{"compound": "Ti3Mo", "space_group": "Imma", "system": "(110) surface, 4.5 Å film", "method": "optB88-vdW", "E_vac − E_F [eV]": 3.99}